First-principles data

InGaZnO4 in the amorphous phase, O atom (of a hydroxyl; neighbours Zn at 2.00 Å (which has 4 O), In at 2.17 Å (3 O); H at 0.976 Å; 0.98 Å from the defect) at interstitial H (charge -1; as a hydroxyl; nearest metals In at 2.6 Å, Zn at 2.6 Å, Ga at 2.7 Å, Ga at 2.8 Å and In at 3.0 Å) by HSE06 on r²SCAN geometries (remark: such values missed their lab check; a learned potential made the glass; metals trap two of the electrons, and in HSE06 such forms are almost never as stable as charge +1; includes a lasting rearrangement of the glass) -> ¹⁷O QCC (C_Q) 6.79 MHz, electric field gradient asymmetry parameter 0.70